Calculations on the (100) surface of Zn3BeSe4 (P-43m) with r²SCAN (remark: on (100), next to Se and Zn) yield an activation barrier Ea for dissociative adsorption of H₂(g) calculated with the r2SCAN functional of 0.99 eV, a r2SCAN energy of H₂ fragments coadsorbed on neighboring sites of 0.59 eV and a r2SCAN TS energy for H₂ dissociation relative to the gas-phase molecule and clean surface of 0.99 eV.
Calculations on Ca₆Sn₂O (No. 225) with HSE06 yield a theoretical minimum direct band gap of 0.77 eV.
Calculations on RuIr₂ (No. 164) with r²SCAN yield a volumetric mass density of 19.23 g/cm3, a signed distance to the hull of all other phases (positive above) of 23 meV/atom, a crystal binding energy relative to isolated atoms of 6.87 eV atom⁻¹ and a density of states at the Fermi level of 0.89 per eV per atom.
Calculations on MgNb₃Ru₄ (No. 229) with r²SCAN yield a volume of 15.4 Å^3/atom.
Calculations on LiCaSnN (No. 107) with r²SCAN+rVV10 yield an E_form of -0.72 eV atom⁻¹.
Calculations on Cs₂ZnSnTe₄ (No. 121) with HSE06 yield a volume of 39.7 Å^3/atom.
With HSE06, we obtain for Ba16Hf3ZrTi12O48 (I4mm) a volume of 13.2 Å^3/atom.
With r²SCAN+rVV10, we obtain for Ag₁₃Zn₂ (No. 2) a volume of 16.9 Å^3/atom.
With RPBE, we obtain for the (100) surface of Fe6CoAl (P4/mmm) (slab: large) an E_ads(H) from RPBE of -0.596 eV.
With r²SCAN+rVV10, we obtain for Hg₈Zn₃FeSe₁₂ (No. 1) an elastic shear modulus of 16 GPa and a Young's modulus (Y) of 45 GPa.
With HSE06, we obtain for BaMg(BO₃)F (No. 174) an E_form of -3.08 eV atom⁻¹.
With r²SCAN+rVV10, we obtain for Sc₅Te₈ (No. 12) a K0 of 39 GPa.
With r²SCAN, we obtain for a neutral vacancy on the O sublattice (V_O) in high-temperature barium metasilicate (O-rich) a formation enthalpy of 5.70 eV.
Calculations on ScVSi (No. 129) with r²SCAN+rVV10 yield a volumetric mass density of 4.17 g/cm3, a signed distance to the hull of all other phases (positive above) of 7 meV/atom, a crystal binding energy relative to isolated atoms of 5.34 eV atom⁻¹ and a density of states at the Fermi level of 0.49 per eV per atom.
With r²SCAN+rVV10, we obtain for CaIn₂Se₄ (No. 166) a K0 of 33 GPa.
Calculations on the (101) surface of Ba2LuCuO4 (P4/mmm) with r²SCAN yield a specific surface energy of 0.82 J/m2.
Calculations on Ti₄NiSb₂ (No. 140) with r²SCAN yield a degree of elongation of the equilibrium particle shape of 1.4, a flatness of the crystal's equilibrium form of 1, a relative area of the most exposed facet family in the Wulff construction of 55.8 %, a weighted surface energy of the Wulff shape of 1.19 J/m2, an E_form (5 nm NP) of -0.337 eV atom⁻¹ and a sphericity of the equilibrium crystal shape of 0.90.
Calculations on Sc4V23PdGe24 (C2) with r²SCAN yield a maximum on-site magnetic moment of 0.75 μ_B, a magnetization of 0.00 T and an unsigned degree of spin polarisation at EF of 2 %.
Calculations on a (110)-oriented PdTe₇Se₃₂ surface (No. 1) with r²SCAN+rVV10 (remark: perhaps lowered by a distortion) yield a specific surface energy of 0.21 J/m2.
Calculations on KMo₂SbO₈ (No. 2) with HSE06 yield a theoretical minimum direct band gap of 3.46 eV.
Calculations on 211 MAX phase Zr₂AlC with GGA-PBEsol yield an elastic shear modulus of 96 GPa and a Young's modulus (Y) of 233 GPa.
Calculations on the (100) surface of La5Au2As (Pbam) with r²SCAN+rVV10 yield a workfunction of 2.76 eV.
Calculations on YCoGe (No. 62) with r²SCAN yield a K0 of 94 GPa.
Calculations on Ta₃Te₄Se₂ (No. 12) with r²SCAN+D4 yield a K0 of 33 GPa.
Calculations on Li on Hg's site in Mg2HgSe3 (Cc) with r²SCAN+rVV10, against HSE06's band edges yield an acceptor charge transition level referenced to the VBM of 0.48 eV, a distance of the deepest charge transition level from the closer band edge of 0.48 eV, a photon energy ħω_max at the maximum of the defect emission band of 0.96 eV and a classical energy barrier to non-radiative capture at the defect of 0.31 eV.
Calculations on Lu₂ZrO₅ (No. 2) (no spin) with r²SCAN yield a volume of 13.1 Å^3/atom.
Calculations on a (0001)-oriented Nb₂VAlB₈ surface (No. 191) with r²SCAN yield a specific surface energy of 1.36 J/m2.
With r²SCAN+U, we obtain for Zr₁₅VO₃₂ (No. 1) a volumetric mass density of 5.69 g/cm3 and a signed distance to the hull of all other phases (positive above) of 17 meV/atom.
With r²SCAN, we obtain for Ca3RhGa3 (Cmcm) a K0 of 54 GPa.
Calculations on a neutral Se vacancy in InSe (P-3m1) with r²SCAN+rVV10 yield a total magnetic moment change ΔM upon vacancy formation of 0.00 μ_B.
Calculations on PbHf(BO₃)₂ (No. 148) with G0W0 with spin-orbit coupling yield a theoretical energy gap of 5.79 eV.
With r²SCAN, we obtain for a (100)-oriented inverse perovskite Nd₃SnN surface (remark: on the Nd2N side of (100), N next to Nd, H to N and Nd) a r²SCAN barrier height ΔE‡ for dissociating adsorbed NH₃ of 0.63 eV and a r2SCAN TS energy for NH₃ dissociation relative to the gas-phase molecule and clean surface of -0.108 eV.